crystal  space group  theory  result
orthorhombic SrCa(CO3)2  Pmc2_1  r²SCAN shifted to the HSE06 gap  real part of the refractive index for E ∥ a at 589 nm 1.70; refractive index nb at 589 nm 1.69; index of refraction along c at a wavelength of 589 nm 1.57
orthorhombic K2Pa2S5  Cmce  r²SCAN+rVV10 shifted to the HSE06 gap  real part of the refractive index for E ∥ a at 589 nm 2.48; refractive index nb at 589 nm 2.16; index of refraction along c at a wavelength of 589 nm 2.16
monoclinic Co(IO3)2·4H2O  P2_1/c  r²SCAN+rVV10 shifted to the HSE06 gap  refractive index nb at 589 nm 1.73; n (λ = 589 nm, E at 22° to a) 1.78; principal index of refraction at λ = 589 nm with vibration direction 31° from c 1.82
triclinic CuP4S3Br  P-1  r²SCAN+rVV10 shifted to the HSE06 gap  n (λ = 589 nm, E at 25° to a) 2.47; principal refractive index at 589 nm (60° from b) 2.50; principal refractive index at 589 nm (38° from b) 2.73
monoclinic TlAuBr2  C2/m  r²SCAN+rVV10 shifted to the HSE06 gap  principal index of refraction at λ = 589 nm with vibration direction 36° from c 2.31; refractive index nb at 589 nm 2.31; n (λ = 589 nm, E at 53° to a) 2.53
monoclinic SrMnTi(PO4)3  Cc  r²SCAN+U shifted to the HSE06 gap  n (λ = 589 nm, E at 7° to a) 1.81; refractive index nb at 589 nm 1.85; RI at 589 nm (close to the ab-plane normal) 1.87
rhombohedral HgGa4Sb4Te  R3m  r²SCAN+rVV10 shifted to the HSE06 gap  ordinary refractive index at 589 nm 4.50; index of refraction along c at a wavelength of 589 nm 5.04
TlBiVCl6  P-31c  r²SCAN+U+rVV10 shifted to the HSE06 gap  ordinary refractive index at 589 nm 2.03; index of refraction along c at a wavelength of 589 nm 1.99
RbZnPuSe3  Cmcm  r²SCAN+rVV10 shifted to the HSE06 gap  real part of the refractive index for E ∥ a at 589 nm 2.51; refractive index nb at 589 nm 2.21; index of refraction along c at a wavelength of 589 nm 2.42
KLi2CrH6  Pnnm  r²SCAN shifted to the HSE06 gap  real part of the refractive index for E ∥ a at 589 nm 1.97; refractive index nb at 589 nm 1.90; index of refraction along c at a wavelength of 589 nm 1.87
Ba2LaNbO6  I4/m  r²SCAN shifted to the HSE06 gap  ordinary refractive index at 589 nm 2.10; index of refraction along c at a wavelength of 589 nm 2.12
C12H8O10P2W2  P-1  r²SCAN+rVV10 shifted to the HSE06 gap  principal index of refraction at λ = 589 nm with vibration direction 33° from c 2.10; principal refractive index at 589 nm (41° from b) 2.26; n (λ = 589 nm, E at 29° to a) 2.28
monoclinic C8H6N2O  P2_1/c  r²SCAN+rVV10 shifted to the HSE06 gap  n (λ = 589 nm, E at 25° to a) 1.58; refractive index nb at 589 nm 2.01; principal index of refraction at λ = 589 nm with vibration direction 23° from c 2.20
Sr4BiNTe  Cmcm  r²SCAN shifted to the HSE06 gap+SOC  real part of the refractive index for E ∥ a at 589 nm 3.07; refractive index nb at 589 nm 3.08; index of refraction along c at a wavelength of 589 nm 3.02
Sr2GaSbSe5  Cmc21  r²SCAN+rVV10 shifted to the HSE06 gap  real part of the refractive index for E ∥ a at 589 nm 3.46; refractive index nb at 589 nm 3.14; index of refraction along c at a wavelength of 589 nm 3.42
triclinic C11H7ClFN3O  P-1  r²SCAN+rVV10 shifted to the HSE06 gap  principal refractive index at 589 nm (35° from b) 1.51; n (λ = 589 nm, E at 16° to a) 1.90; principal index of refraction at λ = 589 nm with vibration direction 52° from c 2.13
trigonal La3PdGa5O14  P321  r²SCAN shifted to the HSE06 gap  ordinary refractive index at 589 nm 2.02; index of refraction along c at a wavelength of 589 nm 2.08
Ba4BiPO  I4mm  r²SCAN+rVV10 shifted to the HSE06 gap  ordinary refractive index at 589 nm 3.24; index of refraction along c at a wavelength of 589 nm 3.59
LiTl3Mn2Cl8  P-3m1  r²SCAN+U+rVV10 shifted to the HSE06 gap  ordinary refractive index at 589 nm 1.89; index of refraction along c at a wavelength of 589 nm 1.98
triclinic C16H26NiO2S4  P-1  r²SCAN+rVV10 shifted to the HSE06 gap  principal index of refraction at λ = 589 nm with vibration direction 32° from c 1.62; n (λ = 589 nm, E at 36° to a) 1.85; principal refractive index at 589 nm (39° from b) 1.91
rhombohedral ThHSI  R3m  r²SCAN+rVV10 shifted to the HSE06 gap  ordinary refractive index at 589 nm 2.54; index of refraction along c at a wavelength of 589 nm 2.42
rhombohedral Na4CrRh3S8  R-3m  r²SCAN shifted to the HSE06 gap  ordinary refractive index at 589 nm 3.39; index of refraction along c at a wavelength of 589 nm 2.79
AcIn(PO4)2  P-3  r²SCAN shifted to the HSE06 gap  ordinary refractive index at 589 nm 1.72; index of refraction along c at a wavelength of 589 nm 1.75
monoclinic Ca3Al2P4  C2/c  r²SCAN shifted to the HSE06 gap  principal index of refraction at λ = 589 nm with vibration direction 39° from c 2.97; n (λ = 589 nm, E at 38° to a) 3.10; refractive index nb at 589 nm 3.15